Calculated properties

Calculations on a Ru monomer at a triangular-microfacet B step of Ru(0001) with every third edge atom replaced by Mn with RPBE (remark: functionals disagree on its spin; the added element's arrangement is assumed) yield an adatom energy at the step bottom relative to the terrace of -0.405 eV. With RPBE, we obtain for a single Ti adatom at a densely packed step edge of Mo(110) an adatom energy at the step bottom relative to the terrace of -0.718 eV. Calculations on an individual Co adatom at the Pt(111) B-step with triangular microfacets with r²SCAN+rVV10 (remark: the slab's magnetism may be an artefact) yield an adatom energy at the step bottom relative to the terrace of -0.746 eV. With PBEsol, we obtain for a single Cu adatom at a B-type step on Cu(111) with W in every other edge site (remark: the adatom is partly embedded, or the surface buckles under it; the added element's arrangement is assumed) an adatom energy at the step bottom relative to the terrace of -1.019 eV.